compound, space group, case, method, remark, result
scandium niobium silicide ScNbSi, P4/nmm, -, LDA, -, DOS near E_F (about ±0.2 eV) 0.992 states/eV per atom
lithium ruthenium oxide LiRuO3, R3c, "(11-20) face, slab thickness = 10.0 Å", PBEsol, -, DOS near E_F (about ±0.2 eV) 0.507 states/eV per atom
calcium palladium antimonide Ca2Pd6Sb, C2/m, "(100) face, slab thickness = 9.5 Å", v2-sregTM, -, DOS near E_F (about ±0.2 eV) 0.465 states/eV per atom
Co5Ni2 intermetallic, C2/m, -, PBEsol, -, DOS near E_F (about ±0.2 eV) 0.991 states/eV per atom; spin polarization near E_F -69.56 %; Voigt–Reuss–Hill shear modulus 120.0 GPa; VRH Young's modulus 308.6 GPa; maximum spin magnetic moment on a single atom 1.675 μ_B; VRH Poisson's ratio 0.286
hafnium iron germanide HfFeGe, I4/mmm, "(001) face, slab thickness = 19.7 Å", BEEF-vdW, -, DOS near E_F (about ±0.2 eV) 0.775 states/eV per atom; spin polarization near E_F -7.44 %; maximum spin magnetic moment on a single atom 2.129 μ_B
Hf5C4N, I4/m, "(100) surface, 10.9 Å film", PBEsol, -, DOS near E_F (about ±0.2 eV) 0.138 states/eV per atom
Au2Al intermetallic, I41/amd, "(001) face, slab thickness = 17.1 Å", v2-sregTM, -, DOS near E_F (about ±0.2 eV) 0.283 states/eV per atom
Mg2La3In4 intermetallic, C2/m, "(110) face, slab thickness = 9.0 Å", PBEsol, -, DOS near E_F (about ±0.2 eV) 0.732 states/eV per atom
V5MnFe4 intermetallic, P4/mmm, -, PBEsol, -, DOS near E_F (about ±0.2 eV) 1.192 states/eV per atom; spin polarization near E_F 57.01 %; maximum spin magnetic moment on a single atom 0.952 μ_B
RhCu2Al3 intermetallic, P-3m1, "(11-20) face, slab thickness = 4.2 Å", r2SCAN, doubtful, DOS near E_F (about ±0.2 eV) 0.365 states/eV per atom
Fe5Ni intermetallic, C2/m, "(010) face, slab thickness = 3.6 Å", HSE06, not the ground state, DOS near E_F (about ±0.2 eV) 0.217 states/eV per atom; spin polarization near E_F 3.65 %; maximum spin magnetic moment on a single atom 3.244 μ_B
ScHf4Zn5, P4/mmm, "(110) surface, 6.9 Å film", r2SCAN, -, DOS near E_F (about ±0.2 eV) 0.920 states/eV per atom